Simulation summary

With DFT (r2SCAN), we obtain for tetragonal Y₃Ga₁₂Al (No. 123) a mean Bader basin volume (Y) of 15.5 Å³, a mean Bader basin volume (Ga) of 20.1 Å³ and a mean Bader basin volume (Al) of 12.8 Å³.
With r2SCAN+rVV10, we obtain for triclinic C₂₂H₁₅NOS (No. 2) a mean Bader basin volume (C) of 10.3 Å³, a mean Bader basin volume (H) of 6.6 Å³, a mean Bader basin volume (O) of 13.9 Å³, a mean Bader basin volume (N) of 16.1 Å³ and a mean Bader basin volume (S) of 24.6 Å³.
With DFT (r2SCAN), we obtain for LiMgPdSn-type MnFeCoSi a mean Bader basin volume (Mn) of 9.4 Å³, a mean Bader basin volume (Fe) of 11.0 Å³, a mean Bader basin volume (Co) of 11.0 Å³ and a mean Bader basin volume (Si) of 11.6 Å³.
Calculations on rhombohedral Hf₄NbC₅ (No. 166) with DFT (r2SCAN) yield a mean Bader basin volume (Hf) of 11.0 Å³, a mean Bader basin volume (Nb) of 11.2 Å³ and a mean Bader basin volume (C) of 13.4 Å³.
Calculations on monoclinic Ca₃Au₈Sn₃ (No. 12) with DFT (r2SCAN) yield a mean Bader basin volume (Ca) of 14.3 Å³, a mean Bader basin volume (Au) of 25.1 Å³ and a mean Bader basin volume (Sn) of 21.8 Å³.
Calculations on rhombohedral ScZr₂Ir₄Zn (No. 166) with DFT (r2SCAN) yield a mean Bader basin volume (Sc) of 9.2 Å³, a mean Bader basin volume (Zr) of 11.9 Å³, a mean Bader basin volume (Ir) of 21.9 Å³ and a mean Bader basin volume (Zn) of 11.7 Å³.
Calculations on monoclinic CsLiSnCl₄ (No. 11) with r2SCAN+rVV10 yield a mean Bader basin volume (Cs) of 37.7 Å³, a mean Bader basin volume (Li) of 3.4 Å³, a mean Bader basin volume (Sn) of 25.0 Å³ and a mean Bader basin volume (Cl) of 33.0 Å³.
Calculations on γ-eucryptite (LiAlSiO4) (Pc) with DFT (r2SCAN) yield a mean Bader basin volume (Li) of 3.2 Å³, a mean Bader basin volume (Al) of 3.5 Å³, a mean Bader basin volume (Si) of 2.8 Å³ and a mean Bader basin volume (O) of 17.8 Å³.